Compound	Symmetry	Theory	Average nearest-neighbor distance for palladium atoms [Å]	Average nearest-neighbor distance for copper atoms [Å]
AlPd₅CuLa₂	Cm, no. 8	r2SCAN	2.514	2.553